Computed values

With MEAM (force field), we obtain for monoclinic Pd5Ni7 (C2/m) a G_H of 66.03 GPa, a Hill Young's modulus E_H of 177.2 GPa, a Poisson's ratio from the Hill-averaged bulk and shear moduli of 0.342, a longitudinal wave speed c_L in a polycrystal of 5.191 km s⁻¹, a v_t (polycrystal) of 2.544 km s⁻¹ and a Debye temperature from elastic wave velocities of 363.8 K.

Calculations on tetragonal Zr2PdGe2 (P4/mbm) with DFT (PBEsol) yield a G_H of 79.54 GPa, a Hill Young's modulus E_H of 203.1 GPa, a C11 of 234.5 GPa, a C12 of 103.9 GPa, a C13 of 117.4 GPa and a C33 of 217.9 GPa.

Calculations on orthorhombic CuAlSSe (Ama2) with PET-MAD-S 1.6 (machine-learned potential) yield a G_H of 28.76 GPa, a Hill Young's modulus E_H of 76.06 GPa, an ω_max(Γ) of the simulation cell of 450.8 1/cm, a Poisson's ratio from the Hill-averaged bulk and shear moduli of 0.322, a longitudinal wave speed c_L in a polycrystal of 5.111 km s⁻¹ and a v_t (polycrystal) of 2.619 km s⁻¹.

Calculations on rhombohedral Al3B4N6As (R3m) with MACE-MPA-0 (machine-learned potential) yield a G_H of 90.87 GPa, a Hill Young's modulus E_H of 239.3 GPa, a C11 of 341.0 GPa, a C12 of 189.6 GPa, a C13 of 115.6 GPa and a C33 of 433.8 GPa.

With PET-MAD-S 1.6 (machine-learned potential), we obtain for trigonal MgCdZn2Te4 (P3m1) a G_H of 17.16 GPa, a Hill Young's modulus E_H of 45.16 GPa, a C11 of 64.88 GPa, a C12 of 29.58 GPa, a C13 of 24.83 GPa and a C33 of 80.05 GPa.

Calculations on monoclinic SnSi2Ge3 (Pm) with GFN1-xTB (tight binding) yield a G_H of 32.83 GPa, a Hill Young's modulus E_H of 85.51 GPa, a Poisson's ratio from the Hill-averaged bulk and shear moduli of 0.302 and a Vickers hardness predicted by an empirical model of 4.958 GPa.

With PET-MAD-S 1.6 (machine-learned potential), we obtain for orthorhombic BaAg2HfSe4 (I222) a G_H of 11.43 GPa, a Hill Young's modulus E_H of 30.94 GPa, a Poisson's ratio from the Hill-averaged bulk and shear moduli of 0.353, a longitudinal wave speed c_L in a polycrystal of 2.839 km s⁻¹, a v_t (polycrystal) of 1.353 km s⁻¹ and a Debye temperature from elastic wave velocities of 148.9 K.

With DFT (r2SCAN), we obtain for tetragonal Rb2Li2STe (P4mm) a G_H of 12.95 GPa, a Hill Young's modulus E_H of 32.67 GPa, a C11 of 43.46 GPa, a C12 of 10.37 GPa, a C13 of 15.24 GPa and a C33 of 36.59 GPa.

Calculations on monoclinic Sc6PAs5 (C2/m) with PET-OMat-S (machine-learned potential) yield a G_H of 52.05 GPa, a Hill Young's modulus E_H of 129.3 GPa, a Poisson's ratio from the Hill-averaged bulk and shear moduli of 0.242, a longitudinal wave speed c_L in a polycrystal of 5.776 km s⁻¹, a v_t (polycrystal) of 3.368 km s⁻¹ and a Debye temperature from elastic wave velocities of 407.3 K.

Calculations on hexagonal TiNbMo2N4 (P-6m2) with MACE-MPA-0 (machine-learned potential) yield a G_H of 162.3 GPa, a Hill Young's modulus E_H of 422.7 GPa, a C11 of 573.7 GPa, a C12 of 226.2 GPa, a C13 of 218.1 GPa and a C33 of 752.6 GPa.

Calculations on cubic Fr2ScAgCl6 (Fm-3m) with PET-MAD-S 1.6 (machine-learned potential) yield a G_H of 15.17 GPa, a Hill Young's modulus E_H of 38.44 GPa, a C11 of 50.83 GPa, a C12 of 15.88 GPa, a C44 of 13.80 GPa and a Poisson's ratio from the Hill-averaged bulk and shear moduli of 0.267.

With PET-OMAD-S (machine-learned potential), we obtain for trigonal CsNa2Bi (P-3m1) a G_H of 7.55 GPa, a Hill Young's modulus E_H of 18.61 GPa, a C11 of 27.13 GPa, a C12 of 9.41 GPa, a C13 of 5.62 GPa and a C33 of 14.88 GPa.